{"compound": "Cu6 S5 Se1", "space_group": "Cm", "method": "PET-OMat-S (machine-learned potential)", "bulk modulus K [GPa]": 78}
{"compound": "Al1 In1 P1 Sb1", "space_group": "P3m1", "system": "lattice fixed to that of InAlAsSb", "method": "PBE+D3(BJ)", "bulk modulus K [GPa]": 45}